DFT results

We ran OFR2 on Ge substituting for Al (site 3 of 4) in GaAl4P2As3 (Cm) (1 in 12) and found that its calculated largest E_g near the Fermi energy is 1.296 eV and its calculated gap between the highest occupied and lowest unoccupied levels is 0.000 eV.
When the point defect Cd_Zn in InS3YZn (Cmcm) (site fraction 1/6) is calculated with HISS, the calculated largest E_g near the Fermi energy is 2.785 eV and the calculated gap between the highest occupied and lowest unoccupied levels is 2.785 eV.
We ran DFT (r2SCAN) on Hg2S3Zn (C2) and found that its calculated largest E_g near the Fermi energy is 1.891 eV and its calculated gap between the highest occupied and lowest unoccupied levels is 1.891 eV.
We ran hybrid DFT (HSE06) on CuInO8W2 (P2) and found that its calculated largest E_g near the Fermi energy is 1.660 eV and its calculated gap between the highest occupied and lowest unoccupied levels is 1.660 eV.